r2SCAN gives V_O + N near the interface of o-Hf<sub>0.5</sub>Zr<sub>0.5</sub>O<sub>2</sub>(100) on amorphous Al<sub>2</sub>O<sub>3</sub> (distance from interface 1 into the amorphous Al<sub>2</sub>O<sub>3</sub>: 0.7 Å) (remark: one site in one model; a metastable level in HSE06; the glass itself may hold the carrier; the passivant doesn't stay bonded at the defect; the same calculation in HSE06 missed its lab check) an ε(+4/+3) above the valence band of orthorhombic-phase Hf<sub>0.5</sub>Zr<sub>0.5</sub>O<sub>2</sub> of 0.59 eV.